1. Nb6MnMg (Pm-3): GGA-PBEsol lowest optical-branch frequency at the BZ center (negative for an imaginary mode) 127.1 cm-1